HSE06 predicts that Na2Li4CdCl8 (I4/mmm) (remark: doubtful: it includes the strain energy of another functional's geometry) has an energy of mixing from Na6CdCl8 and Li6CdCl8 in the Fm-3m structure of 23.39 meV/atom.